[r²SCAN] lanthanum arsenate (LaAsO₄) (I4₁/a, No. 88) (remark: without LO-TO splitting): highest Γ-point phonon frequency = 830 cm⁻¹
[r²SCAN+U and HSE06] KNiAl2(PO4)3·2H2O (C2/c): ion-clamped dielectric constant = 2.45, ionic part of the relative permittivity = 4.69, refractive index = 1.57, birefringence = 0.025, reflectivity below the band gap = 0.049, clamped-ion polarisability = 21.2 Å³ per formula unit